| Compound | Space group | System | Functional | Remark | Result |
|---|---|---|---|---|---|
| AlH(CH3)2(ads) → AlH(CH3)(ads) + CH3(ads) on the Al-terminated (100) surface of RuAl at a CO precoverage of 11.2 nm⁻² | - | periodic surface cell of 1.07 square nanometres | harmonic transition-state theory on r2SCAN+rVV10//rev-vdW-DF2 | the same calculation in rev-vdW-DF2 missed its lab check on clean surfaces' barriers; an adsorbed state may be short-lived; the layer rearranges into a higher form than its reference, and a lower one may exist; the barrier may be too low, as DFT didn't follow the whole path | log10 kf(200 °C) in s⁻¹ -6.6; log10 kf(300 °C) in s⁻¹ -3.5; log10 kf(400 °C) in s⁻¹ -1.4 |
| monoclinic zirconia | - | N–Ti complex (N_O–Ti_Zr), charge -1, on the O site with 4 Zr at 2.15 to 2.27 Å, atom: Zr with 6 O at 2.06 to 2.28 Å and 1 N at 2.17 Å, 2.2 Å from the defect | PBEsol ΔSCF on r2SCAN geometries | such values missed their lab check, which had only other elements | Zr 3d core-level shift relative to the perfect crystal -0.57 eV |
| iridium | Fm-3m | cleavage fracture on a (111) plane decorated with Ag_Ir substitutional defects, Ag coverage 3.91 atoms nm⁻² or 1 per 4 primitive 1×1 cells of the plane, no net cell charge, cut through a 2.22 Å interlayer gap, Ag embedded in the bulk before separation | r²SCAN | - | Bader charge on Ag 0.24 e; shortest silver-iridium distance 2.718 Å; out-of-plane expansion at the sheet 0.06 Å |
| amorphous In-Ga oxide (In:Ga = 2:1) | - | O atom (bonded to 2 In and 1 Ga at 1.93 to 2.13 Å), defect-free, quenched sample 8 | r2SCAN with semicore states | such values missed their lab check; a learned potential made the glass | ¹⁷O quadrupolar coupling constant C_Q 5.67 MHz |
| monoclinic gallium oxide | - | Ti–vacancy complex (Ti_Ga–Va_O), with the Ga site 6-coordinated by O (⟨d⟩ = 2.00 Å) and the O site 4-coordinated by Ga (⟨d⟩ = 2.01 Å), net spin moment 0 μ_B at q = +3, 1 μ_B at q = +2 | DD-r2SCAN | one charge is never the lowest (negative U); the pair isn't bound at some charges; such values missed their lab check | Eem for electron capture at q = +3 (vertical, if radiative) 1.02 eV; vertical photoionisation energy for electron release from charge state +2 3.34 eV |
| Cl adsorbed on free-standing single-layer GaTe | - | - | r2SCAN+rVV10 + spin-orbit coupling | such values missed their lab check | (0/+1) defect level above the top of the valence band 0.24 eV; donor ionization energy (0/+1) 1.47 eV; ε(+1/0) − E_vac -5.17 eV; acceptor ionization energy (-1/0) 0.70 eV; (-1/0) defect level below the bottom of the conduction band 1.01 eV; ε(0/-1) − E_vac -4.71 eV |
| (2×2)-O/Ru(0001) (0.25 ML, hcp hollow) | - | C atom (bonded to O and Cr, and to 3 Ru of the surface; one of 3 alike) of intact adsorbed Cr(CO)6, adsorbed at an areal density of 0.99/nm² | r2SCAN+rVV10 | at best metastable, as a reacted form is lower | bond distance R(C–O) 1.24 Å; bond distance R(C–Cr) 1.97 Å; length of the shortest bond from carbon to surface ruthenium 2.19 Å; longest C–Ru(surf) bond length 2.21 Å; height relative to the topmost heavy atom of the surface before adsorption 0.5 Å |
| C penetration into Ti(0001) | - | 1.9 C/nm², most stable site at depth ≤ 2.15 Å → most stable site at 2.15–4.3 Å depth | BEEF-vdW on rescaled rev-vdW-DF2 geometries | the same calculation in rev-vdW-DF2 missed its lab check; magnetic, but relaxed without spin; a whole plane shifted sideways, so it may depend on the slab's size | overall barrier height excluding zero-point energy 1.31 eV |
| amorphous In-Zn-O with In:Zn = 1:2 | - | O atom (bonded to 1 In and 3 Zn; 3.71 Å from the defect) at an O vacancy (charge +2; the missing O was bonded to 4 Zn; nearest metals Zn at 2.0 Å, Zn at 2.4 Å, Zn at 2.8 Å, Zn at 2.8 Å and Zn at 3.1 Å) | r²SCAN | such values missed their lab check; a learned potential made the glass; includes a lasting rearrangement of the glass; the sign means little, as η is near 1 | ¹⁷O quadrupolar coupling constant C_Q -2.58 MHz; quadrupolar asymmetry parameter ηQ 0.95 |
| bulk LaCl3 | P63/m | etch reaction LaCl3(s) + Hacnac(g) → LaCl2(acnac)(g) + HCl(g) (acnac = 4-iminopent-2-en-2-olate) | RPBE//r2SCAN+rVV10 | only r2SCAN+rVV10 has a lab check's verdict | overall reaction energy per atom removed 1.41 eV |
| boron-doped amorphous silica (4 B per 15 Si, Si30B8O72 supercell) | - | reaction B-O + HCl → B-Cl + H-O of one molecule with one B-O bond, reactant complex, one 1.37 Å B–O bond chosen for a low-energy product, attacked B bonded to 3 O, leaving O bonded to 2 B at 130° to the reacting bond | r2SCAN+rVV10 | the glass is a bond-switching model | B–O distance for the scissile bond (attacked to departing atom) 1.37 Å; distance between the attacked B and the Cl of the molecule 4.03 Å; Cl(molecule)–H(transferred) distance 1.29 Å; interatomic distance between the departing O and the migrating H 5.23 Å |
| amorphous Ga-Zn-O with Ga:Zn = 5:1 | - | Ga atom (bonded to 4 O; 3.74 Å from the defect) at an O vacancy holding two H (charge 0; as two H on metals; the missing O was bonded to 3 Ga; nearest metals Ga at 1.9 Å, Ga at 2.1 Å, Ga at 2.6 Å, Ga at 3.0 Å and Ga at 3.4 Å) | HSE06 on r2SCAN geometries | such values missed their lab check; a learned potential made the glass | gallium-71 quadrupolar coupling C_Q -23.9 MHz |
| Cu | Fm-3m | randomly placed Mo atoms on Cu sites, 2.9 per 100 lattice sites, begun with parallel moments | GGA-PBEsol | relaxed without spin | shortest Mo–Mo distance 2.27 Å; smallest separation between any molybdenum atom and its nearest copper neighbour 2.50 Å; shortest Cu–Cu distance 2.42 Å |
| amorphous multicomponent oxide with In, Ga and Zn cations in a mole ratio of 1:3:2 | - | In atom (bonded to 5 O at 2.04 to 2.24 Å), undefected host, quenched structure no. 8 | LAK on r2SCAN geometries | such values missed their lab check, which had only other elements; a learned potential made the glass | ¹¹⁵In quadrupolar coupling constant C_Q 253 MHz |
| amorphous multicomponent oxide with In, Ga and Zn cations in a mole ratio of 2:3:1 | - | Ga atom (bonded to 5 O at 1.89 to 2.13 Å), undefected host, quenched structure no. 5 | r2SCAN with semicore states | such values missed their lab check; a learned potential made the glass | gallium-71 quadrupolar coupling C_Q 10.2 MHz |
| 4H-silicon carbide | - | Mo atom occupying a Si lattice site (Mo_Si), 4H polytype, charge +1, spin 1/2, on the quasi-cubic site of Si, about Cs symmetry, nucleus: Si with 4 C at 1.88 to 1.90 Å, 3.18 Å from the atom with the most spin, mean of 6 alike | PBEsol on HSE06 geometries | a mean over unlike nuclei or directions | net unpaired spin inside the atomic Voronoi polyhedron 0.017 electrons |
| intermediate in the aqueous cleavage of the Si-H bond of Si-H at a corner of a ten-atom cage cut from silicon and capped with H, as on a (111) face (a cluster model of silicon) by water (helped by H3PO4) | - | 3 further explicit waters, etchant at 1 mol/L, associative path; at this point: adduct | B3LYP-D4/C-PCM | - | distance between the central Si and the leaving H 1.587 Å; silicon–oxygen distance in the new bond 1.783 Å; angle between the newly bound group and the leaving group at the reaction center 82 ° |
| indium phosphide | - | N–Si complex (N_P–Si_In), defect charge +1, point group C3v | r²SCAN | - | d(N–Si) at the defect (64-atom host supercell, 1 k-point) 1.793 Å; total magnetic moment (spin contribution) 0 Bohr magnetons |
| Si(100)-(2×1):NH2,H (1 NH2 + 1 H per dimer, all NH2 on one side of the row) | - | reaction N-H* + Sn(NMe2)4 → N-Sn(NMe2)3* + HNMe2 (first ligand exchange), computational cell spanning 1.18 nm^2 | HSE06-D3(BJ)//r2SCAN+rVV10 | its k-points omit Γ, so the gap may be too wide | energy of the slab's lowest unoccupied state relative to the vacuum level after reaction and removal of any gas-phase product -2.32 eV |
| tungsten | Pm-3n | C–vacancy complex, C in V_W at the preferred W site, CN = 6 W, vacancy cost included, C supplied by CH4 with H2 given off | RPBE on rescaled r2SCAN geometries | not checked against measurements | dissolution energy neglecting zero-point vibrations 5.04 eV; ΔE_sol (with r2SCAN ZPE correction) 4.46 eV |
| amorphous WO3 | - | reaction W-O + HBr → W-Br + H-O of one molecule with one W-O bond, at one 1.69 Å bond picked as typical, with the attacked W bonded to 5 O, and the leaving O to 1 W | PBE0-D3(BJ) on r2SCAN+rVV10 geometries | a learned potential made the glass; its cells are open ones, with large voids | calculated supercell bandgap at the Γ point prior to insertion of the molecule 4.51 eV; calculated reactant-state energy gap of the cell at the Gamma point (molecule alongside) 3.34 eV |
| ordered Hf0.5Zr0.5O2 | Pc | Fe atom occupying a Hf lattice site (Fe_Hf), total spin moment of 5 μB in the +1 charge state and 6 μB in the 0 charge state | DD-r2SCAN | the same atoms are lower as another defect; the spin is unsure; the host also self-traps holes; such values missed their lab check | vertical valence-band-to-defect transition energy, initial charge +1 2.13 eV |
| bare molybdenum (110) substrate | - | band of the rock of CH3 bonded to Ga and Mo (the higher in wavenumber of 2 such; one mode per cell) at the reacting site after the step GaMe3 → GaMe2* + Me*, slab model with a cell area of 1.1 nm² | r2SCAN+rVV10 | not checked against measurements; the product may have lower forms | integrated IR absorption intensity per cell, polarised along the surface normal 0.0 km/mol |
| HfNI3 on the Hf/N-terminated (100) surface of HfN | - | - | rev-vdW-DF2 | - | net QTAIM charge on the adsorbate -1.35 e; work function change upon adsorption at one adsorbate per 1.03 nm² 1.25 eV; highest-frequency harmonic mode of the adsorbate 750 cm⁻¹ |